Computed values

Compound & Symmetry & System & Functional & Lowest zone-center optical phonon frequency (negative if imaginary) [cm^-1] \\
\hline
marcasite-type FeSe2 & Pnnm & +1.5% uniaxial strain along [001] & MACE-MPA-0 (machine-learned potential) & 113.5 \\
CoCu3 & R-3m & - & PET-OMat-S (machine-learned potential) & 83.65 \\
LiPd4CuAl2 & R-3m & - & PET-OMat-S (machine-learned potential) & 95.18 \\
LiTaTeO6 & Imma & - & MACE-MPA-0 (machine-learned potential) & -268.4 \\
Ba2PbTi3O9 & P4/mmm & - & MACE-MPA-0 (machine-learned potential) & -212.6 \\
Mg2CdZnO4 & P4mm & - & SevenNet-l3i5 (machine-learned potential) & 83.28 \\
Ba4Zr3SnO12 & P4/mmm & +1% biaxial strain parallel to (001) & rigid-ion Morse (force field) & 63.56 \\
CdBe4S3Se2 & R3m & - & PET-MAD-S 1.6 (machine-learned potential) & 45.75 \\